Calculated properties

Calculations on ordered AgBTe0.5SSe0.5 (space group C2) with r2SCAN yield an ε(0) of 12.
Calculations on Si2CN4 (space group Aea2) (+2.25% shear strain between [001] and [100]) with r²SCAN+D3(BJ)-ATM yield an ε(0) of 6.
With PBEsol, we obtain for NbSbP2O10 (space group P4mm) (biaxially strained by -1.6% in the (001) plane) an ε(0) of 12.
With PBEsol, we obtain for MgZnGeO4 (space group Imma) an ε(0) of 11.
Calculations on CaTeO4 (space group P2/c) with PBEsol yield an ε(0) of 11.
Calculations on Al4NPSbAs (space group I-4) with PBEsol (remark: doubtful) yield an ε(0) of 14.
With PBEsol, we obtain for CaMg2WO6 (space group R3) an ε(0) of 15.
With PBEsol, we obtain for antifluorite Li2Te (space group Fm-3m) (-1.5% biaxial strain in the (001) plane, other dimensions held) an ε(0) of 8.
Calculations on LiNbO3-type ZnGeO3 (space group R3c) ([1-100], [11-20] shear strain component = +5.4%) with r2SCAN yield an ε(0) of 18.
Calculations on ordered Zn0.5Hg0.5TiO3 (space group R3) (+2.4% axial strain in the [0001] direction) with PBEsol yield an ε(0) of 32.
Calculations on Sc2Se2O6ClF (space group Pm) with PBEsol yield an ε(0) of 9.
Calculations on SrZnCdF6 (space group P312) (+2% biaxial strain in (0001), no Poisson relaxation) with r2SCAN yield an ε(0) of 8.